Calculations on Ag₂S₂Sr (I4₁/amd) (+2% [110] uniaxial strain, lateral dimensions fixed) with PET-OMat-S (machine-learned potential) yield an energy relative to the unstrained cell of 1.443 meV/atom and a uniaxial stress, positive in tension of 0.914 GPa.

Calculations on Lu3ScSe3O4 (Amm2) with PBEsol yield a shear modulus (Hill average) of 38.35 GPa, a Young's modulus (Hill average) of 102.1 GPa, a Poisson's ratio (Hill average) of 0.331, a longitudinal speed of sound in a polycrystal of 4.329 km/s, a transverse speed of sound in a polycrystal of 2.177 km/s and an elastic Debye temperature of 287.0 K.

Calculations on BiBr₂Sr₂ (I4/mmm) with HSE06 yield a formation energy of -1.5 eV/atom.

Calculations on Ba₂NbO₆Sn (P4/mmm) with PBEsol yield a density of 6.847 g/cm³, a mean distance to the nearest neighbour of 2.208 Å, a lattice constant a of 4.130 Å, a lattice constant c of 8.277 Å and a mean distance from the Nb site to its 6 nearest neighbours of 2.034 Å.

Calculations on CoIrNi₂Si₂ (P4mm) (cell parameters taken from IrPdNi₂Si₂) with r2SCAN+SOC yield a density of states within about 0.2 eV of the Fermi level of 0.598 states/eV per atom, a largest spin moment on one atom of 1.442 μB and a largest orbital moment on one atom, in size of 0.044 μB.

With PBEsol, we obtain for ordered BeCd₀.₅Zn₁.₅Te₃ (P3m1) (remark: without LO-TO splitting) a highest zone-center phonon of 482 cm-1.

With PBE0+SOC, we obtain for RbMgTlF4 (I4mm) (-1.2% biaxial strain in the (001) plane) a calculated band gap of 5.7 eV.

Calculations on Mg3CdPd6Si2 (R3m) with PET-MAD-S 1.6 (machine-learned potential) yield a shear modulus (Hill average) of 52.12 GPa, a Young's modulus (Hill average) of 135.5 GPa, a highest zone-centre vibration of the computed cell of 411.6 cm⁻¹, a Poisson's ratio (Hill average) of 0.300, a longitudinal speed of sound in a polycrystal of 4.926 km/s and a transverse speed of sound in a polycrystal of 2.634 km/s.